Calculations on NH3* on F-precovered Mo(321), 10.8 F nm⁻² (slab area 1.11 × 10⁻¹⁴ cm² per cell) with rev-vdW-DF2 yield a shortest N–Mo bond length between adsorbate and surface of 2.36 Å and a max. N-H bond length (adsorbate) of 1.03 Å.